The reaction C3H9Si* + H2O → C3H10OSi + H* at a full inhibitor layer of (dimethylamino)trimethylsilane (bound by SiMe3(NMe2) + H* → SiC3H9* + C2H7N; 2.8 per nm²) on amorphous SiO2 surface bearing 4.1 OH groups per nm² (1.45 nm² surface unit cell, gas-phase pressure of 10 Pa) was studied in transition-state theory on optB88-vdW//r2SCAN+rVV10 (remark: r2SCAN+rVV10 missed its lab check on layers' densities and losses; one patch of a glass that a learned potential made; the loss may only thin the layer; the slab has a lower form), where its log10(r_net / s⁻¹) per site at 150 °C, competing reactions neglected equals -13.4, its log10(r_net / s⁻¹) per site at 250 °C, competing reactions neglected equals -10.7, its log10(r_net / s⁻¹) per site at 350 °C, competing reactions neglected equals -8.9 and its log10(r_net / s⁻¹) per site at 450 °C, competing reactions neglected equals -7.6.